Simulation summary

transition-state theory on HSE06-D3(BJ)//r2SCAN+rVV10 predicts that the etch step CH3Cl(g) → CH3 (on 1 P) + Cl (on 1 In) (CH3Cl breaking its C-Cl bond) on bare InP(110) (1.47 nm² cell) (remark: not checked against measurements) has a log10 of the rate of crossing the barrier in s⁻¹ (from the gas at 1 Torr, per free site, 25 °C) of 0.5, a log10 of the rate of crossing the barrier in s⁻¹ (from the gas at 1 Torr, per free site, 250 °C) of 1.1, a log10 of the rate of crossing the barrier in s⁻¹ (from the gas at 1 Torr, per free site, 600 °C) of 1.7, a log10 of the rate constant of crossing the barrier in s⁻¹ (from the adsorbed state, 25 °C) of 1.2, a log10 of the rate constant of crossing the barrier in s⁻¹ (from the adsorbed state, 250 °C) of 5.9 and a log10 of the rate constant of crossing the barrier in s⁻¹ (from the adsorbed state, 600 °C) of 8.5. transition-state theory on rev-vdW-DF2//r2SCAN+rVV10 predicts that the reaction O-H* + SiH3Cl → O-SiH3* + HCl (first ligand exchange) on amorphous SiO2 surface with 4.1 OH groups per square nanometer (1.45 nm² supercell) (remark: r2SCAN+rVV10 missed its lab check on barriers; one patch of a glass that a learned potential made) has a log10 of the rate of crossing the barrier in s⁻¹ (from the gas at 1 Torr, per free site, 100 °C) of -6.1, a log10 of the rate of crossing the barrier in s⁻¹ (from the gas at 1 Torr, per free site, 200 °C) of -4.7, a log10 of the rate of crossing the barrier in s⁻¹ (from the gas at 1 Torr, per free site, 300 °C) of -3.7, a log10 of the rate of crossing the barrier in s⁻¹ (from the gas at 1 Torr, per free site, 400 °C) of -2.9, a log10 of the rate constant of crossing the barrier in s⁻¹ (from the adsorbed state, 100 °C) of -2.4 and a log10 of the rate constant of crossing the barrier in s⁻¹ (from the adsorbed state, 200 °C) of 0.4. transition-state theory on ωB97M-V//r2SCAN+rVV10 predicts that the reaction OH* + NH3 → NH2* + H2O (surface group's replacement) on hydroxylated bixbyite In2O3(111) surface with a bridging OH density of 3.4 nm⁻² (1.78 nm² surface cell) (remark: not checked against measurements; the barrier may be largely the molecule's release from another site; the products lie above the transition state) has a log10 of the rate of crossing the barrier in s⁻¹ (from the gas at 1 Torr, per free site, 200 °C) of 1.6, a log10 of the rate of crossing the barrier in s⁻¹ (from the gas at 1 Torr, per free site, 300 °C) of 1.7, a log10 of the rate of crossing the barrier in s⁻¹ (from the gas at 1 Torr, per free site, 400 °C) of 1.7, a log10 of the rate constant of crossing the barrier in s⁻¹ (from the adsorbed state, 100 °C) of -0.8, a log10 of the rate constant of crossing the barrier in s⁻¹ (from the adsorbed state, 200 °C) of 2.1 and a log10 of the rate constant of crossing the barrier in s⁻¹ (from the adsorbed state, 300 °C) of 4.0. transition-state theory on HSE06-D3(BJ)//r2SCAN+rVV10 gives the reaction Si2H6(g) → SiH3* + SiH3* (dissociative adsorption; SiH3 goes to the Al adatom and SiH3 to the Al rest atom) at an adatom and the nearest rest atom (bare Al and bare Al) on clean (0001) face of AlN in the (2×2) aluminum-adatom phase (1.00 nm² supercell) (remark: r2SCAN+rVV10 missed its lab check on barriers; one fragment hasn't reached its own site; the saddle may be that of another motion) a log10 of the rate of crossing the barrier in s⁻¹ (from the gas at 1 Torr, per free site, 1350 °C) of 4.4, a log10 of the rate of crossing the barrier in s⁻¹ (from the gas at 1 Torr, per free site, 1600 °C) of 4.1, a log10 of the rate constant of crossing the barrier in s⁻¹ (from the adsorbed state, 1100 °C) of 11.6, a log10 of the rate constant of crossing the barrier in s⁻¹ (from the adsorbed state, 1350 °C) of 11.7 and a log10 of the rate constant of crossing the barrier in s⁻¹ (from the adsorbed state, 1600 °C) of 11.8. transition-state theory on RPBE//r2SCAN+rVV10 predicts that the reaction N-H* + Si(NCO)4 → N-Si(NCO)3* + HNCO (first ligand exchange) on β-Si3N4(0001) surface with 6.0 NH2/nm² and 6.0 NH/nm² (1.50 nm² supercell) (remark: r2SCAN+rVV10 missed its lab check on barriers) has a log10 of the rate of crossing the barrier in s⁻¹ (from the gas at 1 Torr, per free site, 100 °C) of -22.7, a log10 of the rate of crossing the barrier in s⁻¹ (from the gas at 1 Torr, per free site, 200 °C) of -18.6, a log10 of the rate of crossing the barrier in s⁻¹ (from the gas at 1 Torr, per free site, 300 °C) of -15.9 and a log10 of the rate of crossing the barrier in s⁻¹ (from the gas at 1 Torr, per free site, 400 °C) of -14.0. transition-state theory on r2SCAN+rVV10 gives the etch step (*Si)(*SiH)2Si• + SF4(g) → (*Si)(*SiH)2SiF + SF3(g) (the dangling bond taking F from SF4) on Si(110):H (1 H per top Si) (1.25 nm² surface cell) (remark: this method missed its lab check on barriers; semilocal DFT tends to lower or remove radicals' barriers) a log10 of the rate of crossing the barrier in s⁻¹ (from the gas at 1 Torr, per free site, 25 °C) of 2.4, a log10 of the rate of crossing the barrier in s⁻¹ (from the gas at 1 Torr, per free site, 250 °C) of 2.1, a log10 of the rate of crossing the barrier in s⁻¹ (from the gas at 1 Torr, per free site, 600 °C) of 2.2, a log10 of the rate constant of crossing the barrier in s⁻¹ (from the adsorbed state, 25 °C) of 6.2, a log10 of the rate constant of crossing the barrier in s⁻¹ (from the adsorbed state, 250 °C) of 9.1 and a log10 of the rate constant of crossing the barrier in s⁻¹ (from the adsorbed state, 600 °C) of 10.7. transition-state theory on rev-vdW-DF2//r2SCAN+rVV10 gives the reaction SiCl2(g) + CH3* → CH2(SiHCl2)* (insertion in a surface bond) at a surface Si atom on 4H-SiC(11-20) slab with the remaining surface sites capped by H atoms (with H bonded to a neighboring C, cell area 1.07 nm²) (remark: not checked against measurements; a higher saddle may lie on the way) a log10 of the rate of crossing the barrier in s⁻¹ (from the gas at 1 Torr, per free site, 1100 °C) of -3.6, a log10 of the rate of crossing the barrier in s⁻¹ (from the gas at 1 Torr, per free site, 1350 °C) of -2.6, a log10 of the rate of crossing the barrier in s⁻¹ (from the gas at 1 Torr, per free site, 1600 °C) of -1.9, a log10 of the rate constant of crossing the barrier in s⁻¹ (from the adsorbed state, 1100 °C) of 5.2, a log10 of the rate constant of crossing the barrier in s⁻¹ (from the adsorbed state, 1350 °C) of 6.4 and a log10 of the rate constant of crossing the barrier in s⁻¹ (from the adsorbed state, 1600 °C) of 7.2. transition-state theory on HSE06-D3(BJ)//r2SCAN+rVV10 with a CCSD(T) cluster correction predicts that the etch step (*C)3CH + CH3(g) → (*C)3C• + CH4(g) (CH3• taking H) on diamond(111), with one H on each top C atom (0.88 nm² cell) (remark: this method missed its lab check on barriers; semilocal DFT tends to lower or remove radicals' barriers) has a log10 of the rate of crossing the barrier in s⁻¹ (from the gas at 1 Torr, per free site, 25 °C) of -3.5, a log10 of the rate of crossing the barrier in s⁻¹ (from the gas at 1 Torr, per free site, 250 °C) of -0.4 and a log10 of the rate of crossing the barrier in s⁻¹ (from the gas at 1 Torr, per free site, 600 °C) of 1.5.